First-principles data

low-cristobalite SiO2 (101) facet terminated by single silanols at 4.9/nm², surface O atom (bonded to H and Si, and to Fe of the adsorbate; level with the adsorbate-free surface's top heavy atom) beside the adsorbed product of the step O-Fe(C5H5)* + HCOOH → O-Fe(O2CH)* + CpH (earlier: FeCp2 binds at O-H and loses Cp as CpH), surface coverage 0.61 nm⁻² | r2SCAN on r2SCAN+rVV10 geometries (remark: the product may have lower forms) | Bader atomic charge q(O) in the electronic ground state: -1.46 e
calcium- and tantalum-codoped Hf0.5Zr0.5O2, space group Pbcn (No. 60), cation-site fractions 3.12% Ca and 6.25% Ta, zero external stress, random alloy modelled by one Zr15Hf14Ta2CaO64 SQS | r2SCAN+rVV10 (remark: not checked against measurements) | shortest cell edge in the pseudocubic setting: 4.943 Å | intermediate pseudocubic lattice constant: 5.210 Å | longest pseudocubic lattice parameter: 5.705 Å
Wulff shape of zinc blende (F-43m) GaN, bare, built from the faces (110) | r2SCAN+rVV10 (remark: not checked against measurements) | A_(110)/A_tot: 100 %
Si(110) slab with H atoms on the remaining surface sites, band of the Si-H stretch of SiH bonded to three Si (2 modes per cell) at the reacting site before the step Br* + H* → HBr(g) (at two bonded surface atoms (Ge-Br and Ge-H)), lateral cell size 1.3 nm² | PBEsol | intensity-weighted mean harmonic frequency: 2107 cm^-1
an O vacancy with added N near the interface of amorphous SiO2 on amorphous InGaZnO4, 1.3 Å into the amorphous InGaZnO4 from interface 1 | HSE06 (remark: one site in one model; a lower structure may be missing; the passivant doesn't stay bonded at the defect; includes a wider rearrangement of the stack; an unsure charge correction; not checked against measurements) | DFT reaction energy of passivation against N2 molecules, EF at mid-gap in amorphous InGaZnO4 (negative values exothermic): 0.74 eV | E_reaction (passivation by NH3, −3/2 H2) at EF = E_midgap of a-InGaZnO4, negative for exothermic: 1.86 eV
theta-Al2O3, N_O defect, 3-fold Al-coordinated O site, mean distance 1.79 Å, total magnetic moment 0 μB for q = +1 and 1 μB for q = 0 | DD-r2SCAN | (+/0) CTL above the VBM: 2.12 eV | (+/0) CTL below the CBM: 6.53 eV
bond-breaking step SiH(CH3)3* → Si(CH3)3* + H* on silicon-precovered molybdenum (110), 10.7 Si nm⁻², simulation cell of 1.12 nm² in the surface plane | rev-vdW-DF2 | TS Si···H distance (bond cleavage): 1.70 Å | magnitude of the TS imaginary frequency with the slab atoms held fixed: 128 cm^-1 | net charge on the adsorbate at the saddle point (Bader partitioning): -0.11 e | ZPE correction to Ea,fwd: -0.07 eV
CH3C(CH2)OH_ads on tungsten (110) | RPBE//rev-vdW-DF2 (remark: the same calculation in rev-vdW-DF2 missed its lab check on binding energies) | adsorption Gibbs free energy ΔG_ads(T, p) at T = 200 °C and p = 10 Pa, harmonic approximation: 0.47 eV | adsorption Gibbs free energy ΔG_ads(T, p) at T = 300 °C and p = 10 Pa, harmonic approximation: 0.76 eV | adsorption Gibbs free energy ΔG_ads(T, p) at T = 400 °C and p = 10 Pa, harmonic approximation: 1.04 eV
shorted metal-ferroelectric-metal structure of Pca2_1 Hf0.5Zr0.5O2(001) with W(110) as top and bottom electrodes, 8 cation planes thick, ordered alloy, bcc W strained to fit the film, single domain, polarization counted from cubic fluorite, with Ge in place of all the outermost cations at its top interface, polarized toward the top interface, planes counted from the interface that the polarization points away from | r2SCAN+rVV10 (remark: not checked against measurements; an interface reacted) | layer-resolved density of states at EF for cation layer 1: 0.099 per eV per cation | layer-resolved density of states at EF for cation layer 2: 0.0064 per eV per cation | layer-resolved density of states at EF for cation layer 3: 0.00033 per eV per cation | layer-resolved density of states at EF for cation layer 4: 3.2e-05 per eV per cation | layer-resolved density of states at EF for cation layer 5: 0.00018 per eV per cation | layer-resolved density of states at EF for cation layer 6: 0.0014 per eV per cation
cubic Y2O3 (Ia-3), N_O-N_O, charge +3, spin 1/2, about C1 symmetry, nucleus: O with 4 Y at 2.27 to 2.33 Å, 2.96 Å from the atom with the most spin | DD-PBE0 on HSE06 geometries | ¹⁷O Fermi contact term: -2.08 MHz | electron–nuclear dipolar coupling constant T for ¹⁷O (A∥ = A_iso + 2T): -1.30 MHz | eQV_zz/h at the ¹⁷O nucleus: 1.05 MHz | N↑ − N↓ in the atom's Voronoi cell: 0.007 electrons
h-BN (P63/mmc), C on B's site next to C on B's site, at the measured lattice, charge +1, spin 1/2, about C2v symmetry | PBEsol on HSE06 geometries | combined contribution of all boron atoms to the net spin magnetisation: 0.21 electrons | combined contribution of all carbon atoms to the net spin magnetisation: 0.55 electrons | combined contribution of all nitrogen atoms to the net spin magnetisation: 0.23 electrons
F-43m 3C-SiC with Mg impurities filling 3.12% of the Si sites (N_Mg = 1.5×10²¹ cm⁻³), periodic dopants in charge state q = 0, undoped lattice parameters from r2SCAN, w/o SOC | LAK on r2SCAN geometries (remark: not checked against measurements; a negative gap means that bands overlap; its carriers are neither clearly free nor bound) | computed energy gap between the highest occupied and lowest unoccupied bands of the doped cell on the k-point mesh: -0.138 eV
uncoated RuAl(110) substrate, ordered monolayer of the thiol C6H6S (R-SH → RS* + ½ H2, R = phenyl), 3.99 molecules/nm², 2 per cell | rev-vdW-DF2 (remark: not checked against measurements; r2SCAN+rVV10's magnetism here may be an artefact) | work function of the bare surface: 4.94 eV
gaseous CI3, name: triiodomethyl radical | binary-encounter-Bethe (BEB) theory on G0W0 levels//ωB97X-D3(BJ) (remark: not checked against measurements) | electron-impact TICS at 8 eV: 0.0235 Å² | electron-impact TICS at 10 eV: 0.439 Å² | electron-impact TICS at 12 eV: 2.51 Å² | electron-impact TICS at 15 eV: 5.98 Å² | electron-impact TICS at 20 eV: 10.6 Å² | electron-impact TICS at 30 eV: 15.9 Å²
N vacancy with added F near the Al2O3/Al0.25Ga0.75N(0001) interface, interface 1 (Al2O3 on Ga-polar Al0.25Ga0.75N(0001)), 4.0 Å into the Al0.25Ga0.75N | HSE06 (remark: one site in one model; not checked against measurements) | binding energy of F relative to an interstitial F 5.1 Å into the Al0.25Ga0.75N, EF at the VBM of Al0.25Ga0.75N (positive = bound): 7.50 eV | binding energy of F (positive for bound) referenced to the F interstitial 5.1 Å deep in Al0.25Ga0.75N, EF at midgap of Al0.25Ga0.75N: 5.00 eV | binding energy (positive if bound) relative to interstitial F 5.1 Å into the Al0.25Ga0.75N, Fermi level at the CBM of Al0.25Ga0.75N: 3.18 eV
in-plane diffusion of the C interstitial within the (011) twin boundary in MnP-type NiSi | RPBE (remark: not checked against measurements) | migration barrier along [100]: 1.21 eV | migration barrier along [01-1]: 1.36 eV | excess migration barrier over bulk for the easiest direction: 0.31 eV | migration barrier in the easiest direction minus the bulk's, plus the segregation energy: -0.28 eV
acetic acid adsorbed on GaAs(100)-(2×2), ending in As dimers with one H each, molecularly adsorbed at 0.78 per nm² | HSE06-D3//r2SCAN+rVV10 (remark: not checked against measurements) | adsorption energy E_ads (negative = exothermic): -0.62 eV
ferroelectric orthorhombic HfO2, O_i-O_i, charge +1, spin 1/2, about C1 symmetry, nucleus: O with 1 O at 1.32 Å and 2 Hf at 2.15 to 2.18 Å, part of the defect and with the most spin | DD-PBE0 on HSE06 geometries (remark: this charge is never the stable one; the electron may be partly the host's own; the sign means little, as η is near 1) | eQV_zz/h at the ¹⁷O nucleus: 12.8 MHz
rhombohedral BaTiO3 (R3m), Ta_Ba defect, μi = μi(pure element) for every species | rev-vdW-DF2 with HSE06 band edges (remark: not checked against measurements) | defect formation energy with EF halfway between the VBM and CBM: 1.27 eV | preferred defect charge q with the electron chemical potential at mid-gap: 3 e
ordered AlSb0.75As0.25 (P-43m), Ti_Al defect, alloy with ordered site occupancies | r2SCAN+rVV10 with HSE06 band edges (remark: this method missed its lab check on levels) | ZPL position for electron capture by a center of charge +1: 0.86 eV
amorphous In2O3, O atom (bonded to 4 In; to 3 In without the defect; 3.34 Å from the defect) at an O vacancy holding two H (charge 0; as two H on metals; the missing O was bonded to 3 In; nearest metals In at 2.2 Å, In at 2.3 Å, In at 2.4 Å, In at 3.2 Å and In at 3.2 Å) | r²SCAN (remark: not checked against measurements; a learned potential made the glass; with the core hole its sign may differ) | O 1s binding energy shift in the initial-state approximation, relative to the O mean in the pristine film: 0.12 eV | initial-state chemical shift of the O 1s XPS binding energy from the same atom's defect-free value: 0.09 eV
Al(111) with no preadsorbed species, band of the Mo-F stretch of F bonded to Mo (mixed with the Al-F stretch of F bonded to Al and Mo; one mode per cell) at the reacting site after the step MoF6 → MoF5* + F*, lateral cell size 1.1 nm² | PBEsol (remark: the product may have lower forms) | average length of the stretching bonds: 1.888 Å
HfCp2(NH)Cl adsorbed on Hf/N-terminated HfN(100) | optB88-vdW//rev-vdW-DF2 (remark: the same calculation in rev-vdW-DF2 missed its lab check) | energy of formation from Hf(s), CH4(g), HCl(g), NH3(g) and H2(g): 4.70 eV
monoclinic ZrO2 (P21/c), Sc on Zr's site, net spin 1 μB at charge 0 and 0 μB at charge -1 | DD-r2SCAN (remark: the same atoms are lower as another defect; from an extrapolated curve; such values missed their lab check) | Franck–Condon shift dFC in charge state 0, from the geometry of charge state -1: 1.11 eV | Huang-Rhys parameter for charge state 0, from the relaxed geometry of charge state -1: 26
a-InGaZnO (In:Ga:Zn = 4:1:1), O atom (neighbours Ga at 1.81 Å (which has 4 O), Zn at 1.96 Å (4 O), In at 2.11 Å (6 O)), 1 eV broadening applied, energies calibrated with the experimental ZnO peak, for defect-free quenched realization 7 after reorganising to a lower-energy structure | r2SCAN with a full core hole (remark: not checked against measurements; a learned potential made the glass) | σ_peak (O K-edge absorption, 1st of 2 peaks): 0.88 Mb | absolute height of the 2nd of 2 peaks in the oxygen K-edge absorption spectrum: 0.98 Mb
amorphous In-Ga-Zn oxide (In:Ga:Zn = 1:3:2), Zn atom (bonded to 4 O; 2.78 Å from the defect) at interstitial H (charge +1; as a hydroxyl; nearest metals Zn at 2.3 Å, Ga at 2.3 Å, Zn at 2.8 Å, Ga at 2.9 Å and Ga at 3.0 Å) | r²SCAN (remark: not checked against measurements; a learned potential made the glass; includes a lasting rearrangement of the glass; without the cell's charged background, about 0.2 eV higher per unit of positive charge; with the core hole its sign may differ) | Zn 1s binding energy shift in the initial-state approximation, relative to the Zn mean in the pristine film: 0.36 eV | initial-state chemical shift of the Zn 1s XPS binding energy from the same atom's defect-free value: 0.10 eV
H-terminated diamond(111) (one H per surface C atom), band of the bend of CH bonded to three C (mixed with the motion of the slab's own bonds; 8 modes per cell) at the reacting site after the step C-H* + Hf(NMe2)4 → C-Hf(NMe2)3* + HNMe2, lateral cell size 0.9 nm² | r2SCAN+rVV10 (remark: the product may have lower forms) | intensity-weighted mean harmonic frequency: 1264 cm^-1 | harmonic wavenumber ν̃ of the deuterated analogue (D instead of H): 1075 cm^-1
3C-SiC, Cl_C defect, M_tot = 1 μ_B at q = +2, M_tot = 0 μ_B at q = +1 | HISS (remark: such values missed their lab check) | Eem for electron capture at q = +2 (vertical, if radiative): 0.37 eV | vertical defect-to-conduction-band transition energy, initial charge +1: 0.62 eV | vertical PL energy, valence band hole captured by the defect at q = +1: 2.14 eV | E_abs for hole photoemission to the valence band from q = +2 (vertical): 2.39 eV
C diffusion along the Cu Σ5(001) twist GB (fcc) | RPBE (remark: the same calculation in r2SCAN missed its lab check) | segregation energy relative to the most stable site in bulk Cu (negative = favourable): -0.60 eV
dissociation of adsorbed N2H4 into 2 adsorbed NH2 on Rh(111) at a Cp precoverage of 1.3 nm⁻², simulation cell of 1.57 nm² in the surface plane | rev-vdW-DF2 (remark: this method missed its lab check on clean surfaces' barriers; the clean surface's cell may differ in width) | ΔΔE_TS (covered − clean, each vs. gas phase): 0.21 eV
SiH3CH3* → SiH2CH3* + H* on Si-terminated Mo3Si(110) with 17.7 Si/nm² preadsorbed, simulation cell of 1.35 nm² in the surface plane | harmonic transition-state theory on r2SCAN+rVV10//rev-vdW-DF2 (remark: the same calculation in rev-vdW-DF2 missed its lab check on clean surfaces' barriers; the search may have missed a lower arrangement of the layer) | log10 of the forward rate constant in s⁻¹ at 200 °C: 4.4 | log10 of the forward rate constant in s⁻¹ at 300 °C: 5.6 | log10 of the forward rate constant in s⁻¹ at 400 °C: 6.5 | reactive sticking coefficient at 300 °C (log10): -5.9
NbB2 (P6/mmm), Be_i defect | RPBE on r2SCAN geometries (remark: not checked against measurements; it pushes an atom of B off its site) | dissolution energy of Be, referenced to bulk Be: 4.85 eV